Computed values

formula & space group & theory & remark & formation enthalpy [eV atom⁻¹] & measured \\
\hline
trigonal ordered Ga0.5In0.5Sb & P3m1, trigonal & PBE+D3 & - & -0.11 & - \\
α-SnO & - & PBE+D3(BJ) & - & -1.37 & formation enthalpy -286 kJ/mol, or -1.48 eV/atom (tetragonal) \\
monoclinic InGa3Al2P6 & C2, monoclinic & MACE-MPA-0 (machine-learned potential) & - & -0.45 & - \\
monoclinic TiGeSi2O8 & C2, monoclinic & MACE-MPA-0 (machine-learned potential) & - & -2.71 & - \\
ferroelectric LiTaO3 & R3c, rhombohedral & r²SCAN & - & -2.95 & formation enthalpy -1419.2 kJ/mol (hexagonal, 298 K) \\
rhombohedral AlGaO3 & R32, rhombohedral & PBEsol+D3(BJ) & doubtful: it includes the strain energy of another functional's geometry & -2.54 & - \\
hexagonal Na2CO3 & - & PBEsol+D3 & - & -1.86 & Na2CO3 (monoclinic, C2/m): formation enthalpy -1129.2 kJ/mol (298 K) \\
Al2InGaN2As2 & Cmm2 & GGA-PBE & - & -0.27 & - \\